Calculated properties

| Crystal | System | Functional | Remark | IR intensity per cell with the field normal to the surface [km/mol] |
|---|---|---|---|---|
| otherwise H-covered Si(110) | band of the wag of H bonded to two Si (one mode per cell) at the reacting site after the step Si2H5* → SiH* + SiH4(g) (at two bonded surface atoms (Si-Si2H5 and Si-H)), 1.3 nm² cell | rev-vdW-DF2 | not checked against measurements; the product may have lower forms | 0.1 |
| α-cristobalite SiO2(101) with 4.9 single silanols per nm² | band of the O-H stretch of hydrogen-bonded OH bonded to Si (one mode per cell) at the reacting site after the step O-MoCl4* + H2O → O-MoCl3(OH)* + HCl (earlier: MoCl5 binds at O-H and loses Cl as HCl), 1.6 nm² cell | r²SCAN+rVV10 | not checked against measurements; the product may have lower forms | 130 |